Computed values

Q: What does r2SCAN+rVV10 give for K3La2PaSe6 [C2/m]?
A: The mean net atomic charge of K from Bader analysis is 0.80 e, the mean net atomic charge of La from Bader analysis is 1.79 e, the mean net atomic charge of Pa from Bader analysis is 2.01 e and the mean net atomic charge of Se from Bader analysis is -1.33 e.

Task: estimate the r2SCAN result for Ti2V3C4 [No. 12].
Answer: mean net atomic charge of Ti from Bader analysis 1.45 e, mean net atomic charge of V from Bader analysis 1.42 e and mean net atomic charge of C from Bader analysis -1.79 e

Task: estimate the r2SCAN+rVV10 result for C7H7KO6S [No. 2].
Answer: mean net atomic charge of K from Bader analysis 0.90 e, mean net atomic charge of H from Bader analysis 0.33 e, mean net atomic charge of C from Bader analysis 0.20 e, mean net atomic charge of O from Bader analysis -1.33 e and mean net atomic charge of S from Bader analysis 3.39 e

Q: What does r2SCAN give for Zr6CuSn2 [No. 189]?
A: The mean net atomic charge of Zr from Bader analysis is 0.95 e, the mean net atomic charge of Cu from Bader analysis is -2.06 e and the mean net atomic charge of Sn from Bader analysis is -1.83 e.

Q: What does r2SCAN give for Ba2MgIn2 [No. 12]?
A: The mean net atomic charge of Ba from Bader analysis is 1.12 e, the mean net atomic charge of Mg from Bader analysis is 1.04 e and the mean net atomic charge of In from Bader analysis is -1.64 e.

Task: estimate the r2SCAN result for Li2YBiS4 [No. 10].
Answer: mean net atomic charge of Li from Bader analysis 0.91 e, mean net atomic charge of Y from Bader analysis 2.02 e, mean net atomic charge of Bi from Bader analysis 1.39 e and mean net atomic charge of S from Bader analysis -1.31 e

Q: What does r2SCAN give for Y3Pd2 [P4/mbm]?
A: The mean net atomic charge of Y from Bader analysis is 1.34 e and the mean net atomic charge of Pd from Bader analysis is -2.02 e.

Q: What does r2SCAN give for Rh2IrS6 [C2/m]?
A: The mean net atomic charge of Rh from Bader analysis is 0.57 e, the mean net atomic charge of Ir from Bader analysis is 0.60 e and the mean net atomic charge of S from Bader analysis is -0.29 e.

Task: estimate the r2SCAN result for Sr2Pt3AuSn4 [No. 115].
Answer: mean net atomic charge of Sr from Bader analysis 1.45 e, mean net atomic charge of Pt from Bader analysis -1.33 e, mean net atomic charge of Au from Bader analysis -0.87 e and mean net atomic charge of Sn from Bader analysis 0.49 e

Task: estimate the r2SCAN result for La2PdAu3Si4 [No. 115].
Answer: mean net atomic charge of La from Bader analysis 1.62 e, mean net atomic charge of Pd from Bader analysis -0.73 e, mean net atomic charge of Au from Bader analysis -1.30 e and mean net atomic charge of Si from Bader analysis 0.35 e

Task: estimate the r2SCAN+U+rVV10 result for C4H6FeO6 [No. 19].
Answer: mean net atomic charge of Fe from Bader analysis 1.55 e, mean net atomic charge of H from Bader analysis 0.36 e, mean net atomic charge of C from Bader analysis 0.98 e and mean net atomic charge of O from Bader analysis -1.27 e

Task: estimate the r2SCAN result for YPdPtSn [No. 216].
Answer: mean net atomic charge of Y from Bader analysis 1.75 e, mean net atomic charge of Pd from Bader analysis -0.72 e, mean net atomic charge of Pt from Bader analysis -1.36 e and mean net atomic charge of Sn from Bader analysis 0.32 e

Q: What does r2SCAN give for YTiFe4 [No. 216]?
A: The mean net atomic charge of Y from Bader analysis is 1.45 e, the mean net atomic charge of Ti from Bader analysis is 1.08 e and the mean net atomic charge of Fe from Bader analysis is -0.63 e.

Q: What does r2SCAN+rVV10 give for C3H7NO5 [No. 14]?
A: The mean net atomic charge of C from Bader analysis is 1.34 e, the mean net atomic charge of H from Bader analysis is 0.49 e, the mean net atomic charge of O from Bader analysis is -1.25 e and the mean net atomic charge of N from Bader analysis is -1.19 e.

Q: What does r2SCAN+rVV10 give for C13H20Br2N4Ni [P-1]?
A: The mean net atomic charge of N from Bader analysis is -0.85 e, the mean net atomic charge of H from Bader analysis is 0.06 e, the mean net atomic charge of Ni from Bader analysis is 1.07 e, the mean net atomic charge of C from Bader analysis is 0.19 e and the mean net atomic charge of Br from Bader analysis is -0.62 e.

Q: What does r2SCAN give for CoB [No. 63]?
A: The mean net atomic charge of Co from Bader analysis is 0.25 e and the mean net atomic charge of B from Bader analysis is -0.25 e.

Q: What does r2SCAN give for Ti4In [No. 71]?
A: The mean net atomic charge of Ti from Bader analysis is 0.32 e and the mean net atomic charge of In from Bader analysis is -1.28 e.

Task: estimate the r2SCAN+rVV10 result for Sb3SeBr4Cl3 [No. 156].
Answer: mean net atomic charge of Sb from Bader analysis 1.41 e, mean net atomic charge of Se from Bader analysis -0.59 e, mean net atomic charge of Br from Bader analysis -0.48 e and mean net atomic charge of Cl from Bader analysis -0.57 e

Task: estimate the r2SCAN result for La3Ir8In [No. 160].
Answer: mean net atomic charge of La from Bader analysis 1.50 e, mean net atomic charge of Ir from Bader analysis -0.66 e and mean net atomic charge of In from Bader analysis 0.74 e

Task: estimate the r2SCAN+rVV10 result for Hg3SeS [No. 11].
Answer: mean net atomic charge of Hg from Bader analysis 0.32 e, mean net atomic charge of Se from Bader analysis -0.39 e and mean net atomic charge of S from Bader analysis -0.57 e

Q: What does r2SCAN+U give for ZnCo(PO4)(OH) [No. 2]?
A: The mean net atomic charge of Zn from Bader analysis is 1.39 e, the mean net atomic charge of Co from Bader analysis is 1.47 e, the mean net atomic charge of H from Bader analysis is 0.62 e, the mean net atomic charge of P from Bader analysis is 3.88 e and the mean net atomic charge of O from Bader analysis is -1.47 e.

Q: What does r2SCAN give for Ti2GaGe [No. 11]?
A: The mean net atomic charge of Ti from Bader analysis is 1.26 e, the mean net atomic charge of Ga from Bader analysis is -1.06 e and the mean net atomic charge of Ge from Bader analysis is -1.46 e.

Q: What does r2SCAN give for Ti4CoN2 [No. 63]?
A: The mean net atomic charge of Ti from Bader analysis is 1.42 e, the mean net atomic charge of Co from Bader analysis is -1.95 e and the mean net atomic charge of N from Bader analysis is -1.86 e.

Task: estimate the r2SCAN result for Sc4AuGaC2 [No. 187].
Answer: mean net atomic charge of Sc from Bader analysis 1.67 e, mean net atomic charge of Au from Bader analysis -1.03 e, mean net atomic charge of Ga from Bader analysis -1.22 e and mean net atomic charge of C from Bader analysis -2.20 e

Task: estimate the r2SCAN+rVV10 result for RbKAgSb [No. 11].
Answer: mean net atomic charge of Rb from Bader analysis 0.73 e, mean net atomic charge of K from Bader analysis 0.74 e, mean net atomic charge of Ag from Bader analysis -0.34 e and mean net atomic charge of Sb from Bader analysis -1.13 e

Task: estimate the r2SCAN+rVV10 result for CaZnSb2 [No. 62].
Answer: mean net atomic charge of Ca from Bader analysis 1.40 e, mean net atomic charge of Zn from Bader analysis 0.27 e and mean net atomic charge of Sb from Bader analysis -0.84 e

Q: What does r2SCAN+U give for MgV4O10 [No. 25]?
A: The mean net atomic charge of Mg from Bader analysis is 1.79 e, the mean net atomic charge of V from Bader analysis is 2.23 e and the mean net atomic charge of O from Bader analysis is -1.07 e.

Task: estimate the r2SCAN result for MnCo5 [No. 123].
Answer: mean net atomic charge of Mn from Bader analysis 0.45 e and mean net atomic charge of Co from Bader analysis -0.09 e

Task: estimate the r2SCAN result for Y6MgAl5 [No. 65].
Answer: mean net atomic charge of Y from Bader analysis 1.31 e, mean net atomic charge of Mg from Bader analysis 0.86 e and mean net atomic charge of Al from Bader analysis -1.75 e

Task: estimate the r2SCAN result for HfMoFe4 [F-43m].
Answer: mean net atomic charge of Hf from Bader analysis 1.49 e, mean net atomic charge of Mo from Bader analysis -0.05 e and mean net atomic charge of Fe from Bader analysis -0.36 e

Q: What does r2SCAN+U give for Sr2BiNiO6 [No. 14]?
A: The mean net atomic charge of Sr from Bader analysis is 1.63 e, the mean net atomic charge of Bi from Bader analysis is 2.54 e, the mean net atomic charge of Ni from Bader analysis is 1.50 e and the mean net atomic charge of O from Bader analysis is -1.21 e.

Q: What does r2SCAN give for SrAgZnAl2 [Imm2]?
A: The mean net atomic charge of Sr from Bader analysis is 1.36 e, the mean net atomic charge of Ag from Bader analysis is -0.98 e, the mean net atomic charge of Zn from Bader analysis is -0.85 e and the mean net atomic charge of Al from Bader analysis is 0.23 e.